Simulation summary

Crystal, Space group, Case, Theory, Remark, Result
Ti4InCN2, P-6m2, cell parameters taken from Ti4AlCN2, mBEEF, -, density of states within about 0.2 eV of the Fermi level 0.422 states/eV per atom
Ta5W3, Im-3m, -, DFT-PBEsol, -, density of states within about 0.2 eV of the Fermi level 0.913 states/eV per atom
Hf3ScBi2, P-4m2, -, GAM, -, density of states within about 0.2 eV of the Fermi level 1.023 states/eV per atom
ZrNbSi2Bi2, P4mm, "+2.4% uniaxial strain along [001], other dimensions held", DFT-HSE06, doubtful, density of states within about 0.2 eV of the Fermi level 0.242 states/eV per atom
AuAg4, I4/m, -, BEEF-vdW, -, density of states within about 0.2 eV of the Fermi level 0.271 states/eV per atom
EuCo4As3, P4/mmm, cell parameters taken from EuCo4P3, DFT-PBEsol, -, density of states within about 0.2 eV of the Fermi level 0.571 states/eV per atom; spin polarisation near the Fermi level 12.12 %; largest spin moment on one atom 6.648 μB
Ge3Si4C3, R3m, +1.5% [11-20] uniaxial strain, DFT-r2SCAN, -, "density of states within about 0.2 eV of the Fermi level 0.119 states/eV per atom; energy relative to the unstrained cell 1.546 meV/atom; uniaxial stress, positive in tension 2.231 GPa"
B2 RhGa, Pm-3m, -, DFT (LDA), -, density of states within about 0.2 eV of the Fermi level 0.420 states/eV per atom; mean Fermi velocity 4.462 10⁵ m/s
LiGa6Al, P4/mmm, at 10 GPa, MS2, -, density of states within about 0.2 eV of the Fermi level 0.316 states/eV per atom
YO2, P42/mnm, -, DFT-r2SCAN, -, density of states within about 0.2 eV of the Fermi level 1.774 states/eV per atom; energy relative to the C2/m structure 560.0 meV/atom
SrMgAg2In2, P-3m1, "(0001) biaxial strain, ε = +0.5%", DFT-HSE06, -, "density of states within about 0.2 eV of the Fermi level 0.373 states/eV per atom; energy relative to the unstrained cell 0.506 meV/atom; mean in-plane stress, positive in tension 0.625 GPa"
ScZrBi, I4/mmm, "(110) biaxial strain, ε = -1.5%", DFT (LDA), -, density of states within about 0.2 eV of the Fermi level 1.087 states/eV per atom